DFT results

Compound  Case  Method  Remark  Result
Mo substituting for W at the coincidence interface of tetragonal WSi₂(110) with Ti-terminated TiN(111)  0.71 nm² of interface per solute atom, surface cell ratio 4:9, relative rotation 0.2°, residual TiN strain 1.2% / 0.4%  DFT (r2SCAN)  this method missed its lab check; an idealized interface, with no sites tried inside the TiN; the conductor would break within itself first  ΔW_sep per solute atom (Rice-Wang), solute on the TiN fracture surface, negative for embrittlement 3.51 eV; change in Griffith work of interfacial separation due to the solute, per unit area, solute on the TiN free surface after cleavage 0.79 J/m^2
Au at the Σ13 (320)[001] symmetric tilt grain boundary in fcc Cu  0.69 nm² per solute atom  RPBE  only its sign in r2SCAN was checked against measurements  Rice-Wang embrittlement energy per solute atom, signed negative for embrittlers and positive for cohesion enhancers, solute at its lowest-energy site on either fracture surface -0.11 eV
Cr at the coincidence interface between Cu(111) and bcc Ta(110)  areal solute density 1/0.78 nm⁻², commensurate 14:10 surface cells, θ = 10.2°, ε(Ta) = 3.1%, -2.7%  DFT (PBEsol)  the same calculation in r2SCAN missed its lab check; an idealized interface, with no sites tried inside the Ta; the conductor would break within itself first  ΔW_sep per solute atom (Rice-Wang), solute on the Cu fracture surface, negative for embrittlement 0.41 eV
B at the coincidence interface of Ru(0001) with Ti(0001)  one solute atom per 1.01 nm², matched at 16:13 surface cells, rotated by 13.9°, Ti strained by 2.2% and 2.2%  DFT (PBEsol)  the same calculation in r2SCAN missed its lab check; an idealized interface, with no sites tried inside the Ti; the conductor would break within itself first  ΔW_sep per solute atom (Rice-Wang), solute on the Ru fracture surface, negative for embrittlement 0.52 eV
In at the Σ7 (321)[1̄11] symmetric tilt grain boundary in bcc Mo  0.93 nm² per solute atom  RPBE  only its sign in r2SCAN was checked against measurements  free-surface minus interface segregation energy per solute atom (Rice-Wang, negative = embrittling), with the solute at its as-cleaved surface site -1.04 eV
Mg at the (20-21)[1-210] symmetric tilt grain boundary in hcp Ru  one solute atom per 0.72 nm²  DFT (PBEsol)  only its sign in r2SCAN was checked against measurements  Rice-Wang embrittlement energy per solute atom, signed negative for embrittlers and positive for cohesion enhancers, solute at its lowest-energy site on either fracture surface -1.23 eV
Mn substituting for Al at the coincidence interface of NiAl(110) with two sheets of graphene  1.04 nm² per solute atom, 9:20 coincidence of surface unit cells, 30° in-plane rotation, strain in graphene of 0.8% and -1.2%  r2SCAN+rVV10  the same calculation in r2SCAN missed its lab check; an idealized interface, with no sites tried inside the graphene  ΔW_sep per solute atom (Rice-Wang), solute on the NiAl fracture surface, negative for embrittlement 0.00 eV; change in Griffith work of interfacial separation due to the solute, per unit area, solute on the NiAl free surface after cleavage 0.00 J/m^2
Hf at the coincidence interface between Ru(0001) and β-Si₃N₄(0001)  1.58 nm² of interface per solute atom, surface cell ratio 25:3, relative rotation 30°, residual Si₃N₄ strain 2.6% / 2.6%  DFT (PBEsol)  the same calculation in r2SCAN missed its lab check; an idealized interface, with no sites tried inside the Si3N4; the fracture surfaces are metastable  ΔW_sep per solute atom (Rice-Wang), solute on the Ru fracture surface, negative for embrittlement 0.54 eV
B substituting for Si at the coincidence interface of tetragonal MoSi₂(110) with β-Si₃N₄(0001)  0.53 nm² of interface per solute atom, surface cell ratio 3:1, relative rotation 29.9°, residual Si₃N₄ strain 3.1% / 2.8%  DFT (r2SCAN)  this method missed its lab check; an idealized interface, with no sites tried inside the Si3N4; the fracture surfaces are metastable; holds only for this coverage, as the guest rebuilds the face; includes a transfer of charge that parted faces wouldn't have  ΔW_sep per solute atom (Rice-Wang), solute on the Si₃N₄ fracture surface, negative for embrittlement -0.92 eV; change in Griffith work of interfacial separation due to the solute, per unit area, solute on the Si₃N₄ free surface after cleavage -0.28 J/m^2
interfacial Ru in the Rh(111)/N-TaN(0001) coincidence interface (N-terminated TaN, WC structure type)  1.00 nm² of interface per solute atom, surface cell ratio 16:13, relative rotation 13.9°, residual TaN strain 1.5% / 1.5%  RPBE  the same calculation in r2SCAN missed its lab check; an idealized interface, with no sites tried inside the TaN; the fracture surfaces are metastable  ΔW_sep per solute atom (Rice-Wang), solute on the TaN fracture surface, negative for embrittlement 1.10 eV
Ag segregant at the O-terminated Ir(111)/SiO₂(0001) coincidence interface (SiO₂ as α-quartz)  0.83 nm² of interface per solute atom, surface cell ratio 13:4, relative rotation 13.9°, residual SiO₂ strain -0.4% / -0.4%  DFT (r2SCAN)  this method missed its lab check; an idealized interface, with no sites tried inside the SiO2; the partner has distorted; the fracture surfaces are metastable; the bare oxygen-rich face may have a lower form  ΔW_sep per solute atom (Rice-Wang), solute on the Ir fracture surface, negative for embrittlement 0.29 eV; areal change in interface separation energy caused by the solute, solute left on the Ir surface 0.06 J/m^2
interstitial F at the coincidence interface of C54 TiSi2(001) with N-terminated wurtzite AlN(000-1)  one solute atom per 0.79 nm², matched at 4:9 surface cells, rotated by 0.1°, AlN strained by 2.5% and 1.9%, with a the shortest axis and c the longest  RPBE  the same calculation in r2SCAN missed its lab check; an idealized interface, with no sites tried inside the AlN; the fracture surfaces are metastable; a lower, rearranged form on a fracture surface isn't counted; the conductor would break within itself first  ΔW_sep per solute atom (Rice-Wang), solute on the TiSi₂ fracture surface, negative for embrittlement -2.02 eV